Crystal, Space group, Functional, Mean energy of a set of vacancies [eV]
TiV2Tc3, P-3m1, r2SCAN, 3.08
CrFe3Co4, R-3m, r2SCAN, 2.30
cubic Laves phase LaAl2, Fd-3m, r2SCAN, 1.43
ZrFeCo, Imma, r2SCAN, 2.15
SrZnSi, P63/mmc, r2SCAN, 1.96
Hf5Si3, I4/mcm, r2SCAN, 1.95
Dy5Lu3Os2Al2, F-43m, r2SCAN, 1.68
ZrMnSi, P-62m, r2SCAN, 2.63
Sc2Hf2ZrSi3, P4/mbm, r2SCAN, 1.98
SmThGe2, Amm2, r2SCAN, 1.96
Zr3Ge, I-4, r2SCAN, 2.44
ScTiTaOs4Al, P4/mmm, r2SCAN, 2.60
HoNiSi2, Cmcm, r2SCAN, 1.82
ScNiAl2, Cmcm, r2SCAN+rVV10, 2.30
BaMgSb, P4/nmm, r2SCAN, 0.48
MnCo8, I4/mmm, r2SCAN, 1.80
LaNiSi2, Cmcm, r2SCAN, 1.77
YZrGe2, P21/m, r2SCAN+rVV10, 2.07
La4Zn3Sb8, I-42m, r2SCAN+rVV10, 0.76
Nb2CoAl3, Pmna, r2SCAN, 2.68
TaGe, P213, r2SCAN, 2.71
TiTa3Ni12, Fmm2, r2SCAN, 1.73
Ti4Fe6CoAl, P-3m1, r2SCAN, 2.28
MoIr2, Cmcm, r2SCAN, 2.73